* VSnS4 (P2/m, #10): PBE+D3(BJ) unit-cell parameter a 5.420 Å, lattice parameter b 3.444 Å, c-axis lattice parameter 6.273 Å, D_calc 4.225 g cm⁻³, average nearest-neighbor distance ⟨dNN⟩ 2.407 Å, interaxial angle β in the conventional cell 90.80 deg
* ScYO3 (R-3c), at 2.5 GPa: GGA-PBE unit-cell parameter a 5.725 Å, c-axis lattice parameter 14.81 Å, D_calc 4.308 g cm⁻³, average nearest-neighbor distance ⟨dNN⟩ 2.023 Å, shortest O–X distance (X in the first shell) 1.967 Å, maximum first-shell O–neighbour separation r_max 1.967 Å [lab value: ScYO3 (perovskite, Pnma) at ambient pressure: density = 4.931 g/cm³ (from unit-cell volume)]
* skutterudite FeSb3, -0.8% strain applied along the [111] axis: GGA-PBE unit-cell parameter a 9.174 Å, D_calc 7.247 g cm⁻³, average nearest-neighbor distance ⟨dNN⟩ 2.549 Å, shortest Sb–X distance (X in the first shell) 2.547 Å, maximum first-shell Sb–neighbour separation r_max 2.554 Å, mean transverse normal strain 0.251 % [lab value: unstrained FeSb3 (skutterudite, Im-3): a = 9.212 Å]
* Mg4ZnO5 (R-3m), -3% biaxial strain in the (10-10) plane: GGA-PBE unit-cell parameter a 3.037 Å, c-axis lattice parameter 35.83 Å, D_calc 4.327 g cm⁻³, average nearest-neighbor distance ⟨dNN⟩ 2.078 Å, shortest Zn–X distance (X in the first shell) 2.104 Å, maximum first-shell Zn–neighbour separation r_max 2.187 Å